GaZn4HgOs2 in R-3m was studied in PET-OMAD-S (machine-learned potential), where its elastic tensor component C11 equals 227.7 GPa, its elastic tensor component C12 equals 140.4 GPa, its elastic tensor component C13 equals 106.2 GPa, its elastic tensor component C33 equals 257.5 GPa and its elastic tensor component C44 equals -22.63 GPa.
Bi2SSeTe in R3m (biaxial ε∥ = -0.5%, (0001) plane) was studied in SevenNet-l3i5+D3(BJ) (machine-learned potential), where its elastic strain energy equals 0.278 meV per atom and its direction-averaged in-plane stress σip (positive for tension) equals -0.308 GPa.
PdPtGeSi in Pmc21 (uniaxial strain ∥ [001]: -0.8%) was studied in r2SCAN, where its largest Pt–ligand distance in the first coordination shell equals 2.967 Å and its average Poisson strain equals 0.265 %.
Within PET-OMat-S (machine-learned potential), Al2Ga2N3P in Pm is found to have a ΔEf of -0.64 eV/atom.
InGaAl2P4 in P-4m2 was studied in GW (G₀W₀@PBE), where its calculated E_gap equals 2.22 eV.
PdB in Pnma (keeping the CoB lattice) was studied in PBEsol, where its mean nearest-neighbour distance equals 1.914 Å and its average Pd-site bond length (7 nearest neighbors) equals 2.098 Å.
MoLi3F6 in Fm-3m (at 15 GPa) was studied in PBEsol, where its net magnetic moment μ equals 0.30 Bohr magnetons per atom.
Within PBE, NbSi3CGe3 in R3m is found to have a mean density of states in a window of roughly ±0.2 eV centred on EF of 0.496 states/eV per atom.